First-principles data

- F1 H4 K5 in C2/m, no. 12: DFT-r2SCAN (remark: without LO-TO splitting) highest Γ-point phonon frequency 767 cm⁻¹
- Ta5 W1 in C2/m, no. 12: DFT-HSE06 (remark: without LO-TO splitting) highest Γ-point phonon frequency 169 cm⁻¹